Simulation summary

We ran r²SCAN on O7SbScY2 in Imma and found that its zz component of the Sc electric-field-gradient tensor in its principal axis system is 5.30 ×10²¹ V/m², its Sc-site field-gradient asymmetry parameter is 0.39, its Sc quadrupolar coupling constant CQ (absolute value) is 28.2 MHz, its highest nuclear quadrupole resonance frequency of scandium is 5.95 MHz, its zz component of the Sb electric-field-gradient tensor in its principal axis system is 12.0 ×10²¹ V/m² and its Sb-site field-gradient asymmetry parameter is 0.37.